DFT results

SnTiO4 [No. 119] | GW (G0W0@r²SCAN) | theoretical smallest direct gap 4.547 eV
Zr2N2O [No. 139] | GW (G0W0@HSE06) | theoretical smallest direct gap 3.385 eV
chalcopyrite InCuS2 [No. 122] | r²SCAN | theoretical smallest direct gap 0.401 eV; vs measured: band gap 1.5 eV (tetragonal, direct)
Mg3Si2GeP6 [No. 5] | LAK | theoretical smallest direct gap 1.244 eV
HfTeHI [R3m] | rVV10 | theoretical smallest direct gap 1.847 eV
GaCoO3 [No. 194] | SCAN+rVV10 | theoretical smallest direct gap 2.354 eV
SiAs2O7 [P63/m] | HSE | theoretical smallest direct gap 5.403 eV
Ba2UP2O10 [C2/m], +0.75% biaxial strain in the (100) plane | GGA-PBEsol | theoretical smallest direct gap 2.328 eV